r2SCAN-D4/SMD//B3LYP-D4 run on aqueous oxidation of the Si-P bond of SiH2(OH)-PH2 (a cluster model of phosphorus-doped silicon) by H2O2, 3 additional explicit water molecules, 1 M etchant, stepwise oxidation (remark: this method missed its lab check) finished: free energy of activation ΔG_act (25 °C, max. rise from reactants or any prior minimum) = 59.8 kJ/mol, common logarithm of the transition-state theory (TST) rate per bond per second in 1 molar etchant at 25 °C = 2.3